DFT results

| Crystal | Space group | System | Method | Remark | Result |
|---|---|---|---|---|---|
| Al$_{2}$Pt | No. 225 | phosphorus trapped by the aluminum vacancy, 4 Pt and 6 Al around P, counting Al vacancy formation relative to pure Al, P supplied by PH$_{3}$ with loss of H$_{2}$ | PBEsol on rescaled r2SCAN geometries | not checked against measurements | solution energy (without zero-point energy) 0.62 eV; solution energy (with zero-point energy from r2SCAN) 0.43 eV |
| NiSi$_{2}$ | No. 225 | yttrium atom occupying a nickel lattice site, chemical potentials bounded by the elemental phases or spontaneous vacancy formation, competing compounds not considered | PBEsol on r2SCAN geometries | not checked against measurements | solution energy (Ni-rich, Y from bulk Y) 4.47 eV; solution energy (Si-rich, Y from bulk Y) 3.11 eV |
| MoSi$_{2}$ | No. 139 | sulfur interstitial defect, favoured position for S, neighbours 3 Si and 3 Mo, strong Si relaxation off the ideal lattice, S supplied by S$_{2}$ gas | r2SCAN | not checked against measurements | solution energy (without zero-point energy) 5.89 eV; solution energy (with zero-point energy) 5.95 eV |
| AlMo$_{3}$ | No. 223 | rhenium atom occupying a molybdenum lattice site | PBEsol on r2SCAN geometries | not checked against measurements | solution energy (against bulk Re and bulk Mo) 0.10 eV |
| Nb$_{4}$N$_{3}$ | No. 139 | rhenium atom occupying a niobium lattice site, energetically preferred site among the inequivalent ones | PBEsol on r2SCAN geometries | not checked against measurements | solution energy (against bulk Re and bulk Nb) 2.05 eV |
| NbB$_{2}$ | No. 191 | gold atom occupying a niobium lattice site | RPBE on r2SCAN geometries | not checked against measurements | solution energy (against bulk Au and bulk Nb) 5.28 eV |
| NbSi2 | P6222 | interstitial Cd | RPBE on r2SCAN geometries | not checked against measurements; it pushes an atom of Si off its site | solution energy (against bulk Cd) 5.32 eV |
| interstitial Rh atom in a-SiO$_{2}$ with an OH:Si ratio of 1:6 | - | q = -1, E$_{F}$ = E$_{g}$/2 above the VBM, average of the lowest-energy sites of all cells | r2SCAN | not checked against measurements; the glass is a bond-switching model; the glass settled further in some cells | solution energy (against bulk Rh) 4.54 eV; solution energy (against a free Rh atom) -0.86 eV |
| MoP | P-6m2 | Si on Mo's site, rich limits set by the pure elements or spontaneous vacancies, ignoring other compounds | optB86b-vdW on r2SCAN geometries | not checked against measurements | solution energy (Mo-rich, Si from bulk Si) 3.77 eV; solution energy (P-rich, Si from bulk Si) 2.40 eV |
| Pd$_{2}$Si | No. 189 | chromium atom occupying a silicon lattice site, energetically preferred site among the inequivalent ones | PBEsol on r2SCAN geometries | not checked against measurements | solution energy (against bulk Cr and bulk Si) 2.98 eV |
| Al$_{3}$Ti | No. 139 | argon trapped by the aluminum vacancy, most stable inequivalent Al site, Ar with 4 Ti + 8 Al neighbours, including the vacancy formation energy, gaseous Ar reference, Al removed to elemental Al | PBEsol on rescaled r2SCAN geometries | not checked against measurements | solution energy (without zero-point energy) 5.82 eV; solution energy (with zero-point energy from r2SCAN) 5.86 eV |
| Al$_{2}$SiO$_{5}$ glass | - | one Ne atom, most stable site in a single supercell, center 2.59 Å from the nearest unperturbed host atom, shortest guest–host distance d(Ne–O) = 2.64 Å | PBE0-D3(BJ) on r2SCAN+rVV10 geometries | not checked against measurements; a learned potential made the glass | solution energy (from the free gas, negative if bound) 0.07 eV |
| interstitial Sn in amorphous Si$_{2}$N$_{2}$O | - | q = 0, average of the lowest-energy sites of the cells | r2SCAN+rVV10 on r2SCAN geometries | not checked against measurements; a learned potential made the glass; the guest binds to a flaw of the glass in some cells | solution energy (against bulk Sn) 1.24 eV; solution energy (against a free Sn atom) -2.15 eV |
| an extra In atom in amorphous La2O3 | - | charge +1, Fermi level at mid-gap, mean over cells' lowest sites | DD-PBE0 on r2SCAN geometries | not checked against measurements; a learned potential made the glass; the glass settled further in some cells; this method may prefer other sites | solution energy (against a free In atom) -2.69 eV |
| Na$_{2}$Si$_{2}$O$_{5}$ glass | - | one triplet O2 molecule, most stable site in a single supercell, center 2.8 Å from the nearest unperturbed host atom, shortest guest–host distance d(O–Na) = 2.62 Å | PBE0-D3(BJ) on r2SCAN+rVV10 geometries | not checked against measurements; a learned potential made the glass; the search can miss sites where the gas takes an electron or reacts | solution energy (from the free gas, negative if bound) -0.04 eV |
| Ti | No. 194 | helium interstitial defect, minimum-energy configuration, He dissolved from the elemental gas | r2SCAN+rVV10 on rescaled r2SCAN geometries | not checked against measurements | solution energy (without zero-point energy) 2.84 eV; solution energy (with zero-point energy from r2SCAN) 2.95 eV |
| Ta$_{4}$N$_{5}$ | No. 87 | rhenium interstitial defect | RPBE on r2SCAN geometries | not checked against measurements | solution energy (against bulk Re) 3.89 eV |
| Ta$_{5}$N$_{6}$ | No. 193 | carbon trapped by the tantalum vacancy, the lowest of the inequivalent Ta sites, C next to 1 N, host N/Ta displaced off the lattice sites, including the vacancy's formation, C taken from diamond, removed Ta referred to the pure element | PBEsol on rescaled r2SCAN geometries | not checked against measurements; the real crystal is probably full of vacancies, unlike this ideal one; a site further from the vacancy may bind it more | solution energy (without zero-point energy) 5.14 eV |
| an extra Na atom in amorphous Pd80Si20 | - | relaxed from the largest voids, mean over sites | r2SCAN | not checked against measurements; a learned potential made the glass | solution energy (against bulk Na) 0.50 eV; solution energy at the easiest hop's saddle (against bulk Na) 1.44 eV |
| TiC | No. 225 | iridium atom occupying a carbon lattice site, chemical potentials bounded by the elemental phases or spontaneous vacancy formation, competing compounds not considered | r2SCAN | not checked against measurements | solution energy (Ti-rich, Ir from bulk Ir) 5.04 eV; solution energy (C-rich, Ir from bulk Ir) 5.84 eV |
| interstitial Mg in amorphous W$_{36}$Si$_{14}$N$_{50}$ | - | initially placed in the largest voids and relaxed, averaged over sites | r2SCAN | not checked against measurements; a learned potential made the glass | solution energy (against bulk Mg) -1.66 eV |
| AlRu | No. 221 | beryllium atom occupying a ruthenium lattice site, chemical potentials bounded by the elemental phases or spontaneous vacancy formation, competing compounds not considered | PBEsol on r2SCAN geometries | not checked against measurements | solution energy (Ru-rich, Be from bulk Be) 0.86 eV; solution energy (Al-rich, Be from bulk Be) -0.39 eV |
| VN | No. 187 | zinc atom occupying a vanadium lattice site, chemical potentials bounded by the elemental phases or spontaneous vacancy formation, competing compounds not considered | optB86b-vdW on r2SCAN geometries | not checked against measurements; a structure wasn't relaxed in its final electronic state | solution energy (V-rich, Zn from bulk Zn) 4.80 eV; solution energy (N-rich, Zn from bulk Zn) 2.07 eV |
| interstitial In in amorphous CaMgSi$_{2}$O$_{6}$ | - | q = +1, E$_{F}$ = E$_{g}$/2 above the VBM, average of the lowest-energy sites of all cells | r2SCAN+rVV10 on r2SCAN geometries | not checked against measurements; a learned potential made the glass | solution energy (against bulk In) 0.59 eV; solution energy (against a free In atom) -2.05 eV |
| Al$_{3}$Nb | No. 139 | molybdenum atom occupying an aluminum lattice site, energetically preferred site among the inequivalent ones | optB86b-vdW on r2SCAN geometries | not checked against measurements | solution energy (against bulk Mo and bulk Al) 2.03 eV |
| interstitial Fe impurity in hydrogenated silicon carbonitride dielectric (amorphous SiCN:H, [H] = 39 at.%) | - | q = -1, E$_{F}$ = E$_{g}$/2 above the VBM, average of the lowest-energy sites of all cells | PBEsol on r2SCAN geometries | not checked against measurements; the glass is a bond-switching model; this method may prefer other sites | solution energy (against bulk Fe) 3.16 eV; solution energy (against a free Fe atom) -2.49 eV |
| Si$_{52}$N$_{56}$H$_{16}$ model of Si-rich a-SiN:H with 13% hydrogen content | - | one He atom, most stable site in a single supercell, center 2.48 Å from the nearest unperturbed host atom, shortest guest–host distance d(He–H) = 2.51 Å | rev-vdW-DF2 on r2SCAN+rVV10 geometries | not checked against measurements; the glass is a bond-switching model | solution energy (from the free gas, negative if bound) -0.03 eV |
| TaN | No. 189 | helium interstitial defect, most favorable site, He coordination: 4 Ta + 6 N, reference state: He(g) | r2SCAN | not checked against measurements | solution energy (without zero-point energy) 4.95 eV; solution energy (with zero-point energy) 5.04 eV |
| Ta | No. 229 | B bound to a monovacancy, B coordinated by 9 Ta, vacancy formation energy included, relative to α-rhombohedral boron | PBEsol on rescaled r2SCAN geometries | not checked against measurements | solution energy (without zero-point energy) 1.92 eV |
| Zr | No. 194 | C bound to a monovacancy, C with 6 neighboring Zr, incl. vacancy formation, μ_C from diamond | PBEsol on rescaled r2SCAN geometries | not checked against measurements; a site further from the vacancy may bind it more | solution energy (without zero-point energy) 0.55 eV |
| an extra Co atom in amorphous SiO2 of ordinary density, built by bond switching | - | charge -1, Fermi level at mid-gap, mean over cells' lowest sites | r2SCAN+rVV10 on r2SCAN geometries | not checked against measurements; the glass is a bond-switching model | solution energy (against bulk Co) 4.94 eV; solution energy (against a free Co atom) 0.04 eV |
| one additional Ge atom in an H-free amorphous SiOC network with 9% C | - | q = +2, E$_{F}$ = E$_{g}$/2 above the VBM, average of the lowest-energy sites of all cells | HSE06 on r2SCAN geometries | not checked against measurements; the glass is a bond-switching model | solution energy (against a free Ge atom) -1.22 eV |